Q: What does r²SCAN+D3(BJ) give for tetragonal TiPd3Zn2 (P4/mmm, no. 123)?
A: The formation enthalpy is -0.61 eV atom⁻¹.